Calculated properties

Within r2SCAN meta-GGA, the (11-20) surface of Hf4C2AsSe in P-6m2 (8.5 Å film) is found to have a work function of 3.75 eV.

Within r2SCAN meta-GGA, the (001) surface plane of orthorhombic intermetallic TaNb₅Mo₆ in Immm, No. 71 (film thickness 20.3 Å) is found to have a work function of 4.50 eV.

Within HSE06 hybrid DFT, the (100) surface plane of tetragonal La₅NS₄ in I4/mmm, No. 139 (film thickness 8.1 Å) is found to have a work function of 2.63 eV.

The (110) surface plane of tetragonal intermetallic Sc₅ZrAu₄ in P4/mmm, No. 123 (film thickness 9.3 Å) was studied in mBEEF, where its work function equals 3.61 eV.

Within optPBE-vdW, the (11-20) surface of ScAgGe in P-6m2 (8.6 Å film) is found to have a work function of 4.32 eV.

The (101̄0) surface plane of trigonal intermetallic Ni₂AuCuSn₄ in P3̄m1, No. 164 (film thickness 10.5 Å) was studied in DFT (PBEsol), where its work function equals 4.42 eV.

The (001) surface plane of monoclinic Hf₂TiC₂ (hafnium titanium carbide) in C2/m, No. 12 (film thickness 11.7 Å) was studied in r2SCAN meta-GGA, where its work function equals 2.79 eV.

The (010) surface of Rh4NiZn in C2/m (15.7 Å film) was studied in vdW-DF3-opt2, where its work function equals 4.66 eV.

Within DFT (PBEsol), the (110) surface plane of L21 TbPd₂Sn (film thickness 4.7 Å) is found to have a work function of 3.12 eV.

A neutral vacancy on the Ga sublattice in a sheet of InGaTe₂ (indium gallium telluride) (36 atoms per supercell) was studied in DFT (PBEsol), where its work function equals 5.30 eV.

Within WC, the (110) surface plane of tetragonal intermetallic Sr₄AuGa in P4/mmm, No. 123 (film thickness 8.2 Å) is found to have a work function of 1.82 eV.

Within r2SCAN meta-GGA, the (010) surface plane of monoclinic Y₃Ag₂Si₄ (yttrium silver silicide) in C2/m, No. 12 (film thickness 8.4 Å) is found to have a work function of 3.62 eV.

Within r²SCAN+SOC, the (010) surface of Ag5SnSe6 in C2/m (11.6 Å film) is found to have a work function of 5.03 eV.

The (110) surface plane of tetragonal Nb₂WCrC₂ (niobium tungsten chromium carbide) in P4mm, No. 99 (film thickness 4.4 Å) was studied in DFT (PBEsol), where its work function equals 4.36 eV.

The (101) surface plane of tetragonal intermetallic Ta₃WMo₂ in P4/mmm, No. 123 (film thickness 9.1 Å) was studied in vdW-DF, where its work function equals 3.33 eV.

The (111) surface of Y6In2N in Fm-3m (11.1 Å film) was studied in r²SCAN+D3(BJ)-ATM, where its work function equals 3.57 eV.